At the DFT-PBEsol level, a 2D form of As$_2$O$_3$ shows a conduction band minimum below the vacuum level of 1.81 eV.
At the DFT (LDA) level, a 2D form of Sn$_2$S$_3$Se (uniaxial Δa/a$_0$ = +6% at fixed transverse dimensions, with a the shortest lattice vector) shows a conduction band minimum below the vacuum level of 5.78 eV.
At the hybrid DFT (HSE06) level, a sheet of WSeTe (remark: doubtful) shows a conduction band minimum below the vacuum level of 3.12 eV.
According to DFT-PBE, a sheet of WMoSe4 has a conduction band minimum below the vacuum level of 3.65 eV.
According to DFT (r2SCAN), a 2D form of GaIn$_5$S$_6$ (same cell size and shape as In$_5$GaSe$_6$) (remark: doubtful) has a conduction band minimum below the vacuum level of 4.82 eV.
At the DFT-PBEsol level, a sheet of InSe shows a conduction band minimum below the vacuum level of 3.87 eV.
According to HSE06@PBE, a 2D form of GaInS$_2$ (same cell size and shape as InGaSe$_2$) (remark: doubtful) has a conduction band minimum below the vacuum level of 4.81 eV.
According to HSE06@PBE, a 2D form of WSSe (remark: doubtful) has a conduction band minimum below the vacuum level of 2.89 eV.
At the HSE06@PBE level, a 2D form of SnSSe (uniaxial strain of +2.25% in the sheet plane, transverse to the shortest primitive vector) shows a conduction band minimum below the vacuum level of 5.24 eV.
According to DFT-PBE, a 2D form of SnSb$_2$S$_2$Te$_2$ (+1% in-plane biaxial strain) (remark: doubtful) has a conduction band minimum below the vacuum level of 4.23 eV.
At the hybrid DFT (HSE06) level, a 2D form of InS shows a conduction band minimum below the vacuum level of 4.01 eV.
At the DFT-PBEsol level, a 2D form of Bi$_2$S$_3$ (+2% in-plane biaxial strain) shows a conduction band minimum below the vacuum level of 5.61 eV.
At the DFT (r2SCAN) level, a 2D form of V$_2$Se$_3$Te (+1.2% in-plane biaxial strain) (remark: doubtful: the k-points may have missed a band edge, or a crossing of bands) shows a conduction band minimum below the vacuum level of 5.02 eV.
At the HSE06@PBE level, a 2D form of PtSe$_2$ shows a conduction band minimum below the vacuum level of 4.17 eV.
According to hybrid DFT (HSE06), a 2D form of BiScSb$_2$Te$_6$ (+1.5% in-plane biaxial strain) (remark: doubtful) has a conduction band minimum below the vacuum level of 4.02 eV.
At the hybrid DFT (HSE06) level, a sheet of Al2TeSe (remark: doubtful) shows a conduction band minimum below the vacuum level of 3.42 eV.
According to hybrid DFT (HSE06), a 2D form of GaIn$_2$Bi$_3$Se$_6$Te$_3$ (remark: doubtful) has a conduction band minimum below the vacuum level of 4.08 eV.
According to SCAN, a 2D form of SnGeSe$_4$ has a conduction band minimum below the vacuum level of 5.55 eV.
At the HSEsol level, a 2D form of SnTiHf$_2$S$_8$ shows a conduction band minimum below the vacuum level of 5.52 eV.
At the hybrid DFT (HSE06) level, a 2D form of MnSb$_2$Se$_2$Te$_2$ shows a conduction band minimum below the vacuum level of 4.37 eV.
At the HSE06@PBE level, a 2D form of ZrHfSe$_4$ (+3% in-plane biaxial strain) shows a conduction band minimum below the vacuum level of 4.60 eV.
According to DFT-PBEsol, a 2D form of GaS (same cell size and shape as GaSe) has a conduction band minimum below the vacuum level of 4.54 eV.
According to RPBE, a sheet of BiInSeTe2 (remark: doubtful) has a conduction band minimum below the vacuum level of 4.22 eV.
At the DFT-PBE level, a 2D form of Sc$_2$ZnSe$_4$ shows a conduction band minimum below the vacuum level of 4.36 eV.
At the DFT (LDA) level, a sheet of GeSe (+1% uniaxial strain in its plane, at right angles to a shortest lattice vector) shows a conduction band minimum below the vacuum level of 3.65 eV.
At the LDA+SOC level, a 2D form of Ge$_2$SeTe (uniaxial strain of +1% in the sheet plane, transverse to the shortest primitive vector) shows a conduction band minimum below the vacuum level of 3.89 eV.
At the DFT-PBEsol level, a 2D form of ScGe$_2$SbSe$_5$ (+3% in-plane biaxial strain) (remark: doubtful) shows a conduction band minimum below the vacuum level of 4.62 eV.
According to WC, a 2D form of WS$_2$ (uniaxial Δa/a$_0$ = +4.5% at fixed transverse dimensions, with a the shortest lattice vector) has a conduction band minimum below the vacuum level of 4.24 eV.
At the DFT-PBE level, a 2D form of HfO$_2$ shows a conduction band minimum below the vacuum level of 2.98 eV.
At the PBE0@PBE level, a 2D form of In$_2$BaTe$_4$ (same cell size and shape as BaBi$_2$Te$_4$) shows a conduction band minimum below the vacuum level of 4.60 eV.
At the DFT-PBE level, a 2D form of Zr$_3$Hf$_2$S$_{10}$ (+1.2% in-plane biaxial strain) shows a conduction band minimum below the vacuum level of 5.19 eV.
According to HSE06@PBE, a sheet of CdI2 (+1.5% biaxial strain in its plane) has a conduction band minimum below the vacuum level of 3.50 eV.